We ran HSE06 on an O-site vacancy neighboring Ti on the Mg site in rock-salt magnesia (charge +1, spin 1/2, about C2v symmetry, nucleus: Mg with 5 O at 2.06 to 2.14 Å, 3.0 Å from the atom with the most spin, mean of 2 alike) (remark: the isotropic part lacks core polarization) and found that its ²⁵Mg isotropic hyperfine coupling constant is 1.65 MHz and its axial component b of the ²⁵Mg hyperfine tensor (A$_{∥}$ = A$_{iso}$ + 2b) is -0.21 MHz.